With MACE-MPA-0 (machine-learned potential), we obtain for orthorhombic Ta6CrMo5 (No. 71) an average volume per atom of 17 Å3/atom.